Calculated properties

Task: estimate the DFT-HSE06 result for Ni₂NbAl (Fm-3m, No. 225).
Answer: net spin moment 0.00 Bohr magnetons per atom

Task: estimate the DFT-r2SCAN result for Fe₂(SeO₃)₃ (P6₃/m, No. 176) (remark: in its own antiferromagnetic order).
Answer: net spin moment 0.00 Bohr magnetons per atom

Q: What does r2SCAN-L give for D022 VNi3 (I4/mmm)?
A: The net spin moment is 0.00 Bohr magnetons per atom.

Q: What does BLYP give for half-Heusler MnPtSn?
A: The net spin moment is 1.24 Bohr magnetons per atom.
Measurements on MnPtSn (F-43m) find a saturation moment per atom of 1.14 μB (C1b).